DFT results

CaAg6Cl8 (space group P-3) by r2SCAN + spin-orbit coupling → SOC-induced valence-band spin splitting 0.00 meV, spin-splitting parameter α of the valence band 0.00 eV Å, spin splitting ΔCB 0.00 meV, linear spin-splitting coefficient of the conduction band 0.00 eV Å